DFT results

With r²SCAN+rVV10 with HSE06 band edges, we obtain for the TaON(100)/ScAlN2(010) [wurtzite (10-10)] interface a valence offset (film less substrate) of -2.27 eV and a conduction offset (film less substrate) of -3.41 eV. Calculations on the LaInO3(001)/Ge(110) interface, fit 2 with r²SCAN+rVV10 with HSE06 band edges yield a valence offset (film less substrate) of -2.69 eV and a conduction offset (film less substrate) of 0.986 eV.